[PW6B95-D3(BJ)//ωB97X-D3(BJ)] reactant complex of the gas-phase abstraction Ru(cod)(CO)3 + O → Ru(cyclo[CH2CH2CHCHCH2CHCHCH])(CO)3 + OH, triplet; cod: 1,5-cyclooctadiene (remark: not checked against measurements): enthalpy relative to the separated reactants at 298 K = -130.2 kJ/mol
[r²SCAN ΔSCF on r²SCAN+rVV10 geometries] amorphous SiO2 with 2.1 OSiMe3 and 2.1 OH per nm², C atom (in CO; bonded to O, and to C and Si of the surface) of reacted CO (turned into C2H3O (with CH3 from the slab, on Si)), coverage 0.69 per nm² (remark: not checked against measurements; one small patch, and a learned potential made the glass; the surface is metastable, as it has a lower form; other products may be lower): initial-state contribution to the carbon 1s chemical shift from carbon bonded to oxygen in CO vapour = -1.33 eV
[r2SCAN meta-GGA] a-Ga-Zn-O (cation ratio Ga:Zn = 1:1), O atom (bonded to 1 Ga and 2 Zn; 3.13 Å from the defect) at an O vacancy holding one H (charge +1; as H on metal; the missing O was bonded to 1 Ga and 3 Zn; nearest metals Zn at 2.0 Å, Zn at 2.0 Å, Ga at 2.1 Å, Zn at 2.1 Å and Ga at 3.2 Å) (remark: such values missed their lab check; a learned potential made the glass): C_Q (e²qQ/h) of ¹⁷O = 4.51 MHz, electric-field-gradient (EFG) asymmetry η = 0.71
[r²SCAN ΔSCF] CuAu-I ordered InGaAs2 (space group P-4m2), Si on Ga's site next to a vacancy of As, In and Ga in alternate (001) planes (the real alloy is mostly random), charge 0, atom: As with 1 Si at 2.47 Å, 1 Ga at 2.49 Å and 2 In at 2.63 to 2.64 Å, 2.5 Å from the defect (remark: such values missed their lab check; one k-point can split like atoms by about 0.3 eV): As 3d BE shift vs. pristine crystal = 0.05 eV, initial-state component of the arsenic 3d XPS chemical shift, referenced to the defect-free host = 0.10 eV, screening contribution to the As 3d binding-energy shift with respect to the pristine crystal = -0.05 eV